First-principles data

Mn2Au2Al (space group I4/mmm) by r²SCAN -> cell volume per atom 16 Å³/atom
BeSe2O5 (space group C2/c) by r2SCAN+rVV10 -> calculated density 3.55 g/cm^3, atomisation energy per atom 4.23 eV per atom
Cd2B2O5 (space group P-1) by r²SCAN -> magnetization M 0.0 μB per atom
Ta3S4 (space group P-3m1) by r2SCAN+rVV10 -> calculated density 9.41 g/cm^3, atomisation energy per atom 6.46 eV per atom, total DOS at the Fermi energy 0.26 per eV per atom
Li2HgO2 (space group I4/mmm) by HSE06 -> computed band gap 4.0 eV
Sc2Pt3Zn (space group P4/mmm) by r²SCAN -> volumetric elastic modulus 162 GPa, shear modulus μ 54 GPa, Young's modulus 146 GPa
RbHS·H2O (space group Cmc2_1) by rev-vdW-DF2 -> calculated density 2.29 g/cm^3, E_compound − E_competing phases 14 meV atom⁻¹
Lu3Pt3AlSi2 (space group P-62m) by r²SCAN -> cell volume per atom 18 Å³/atom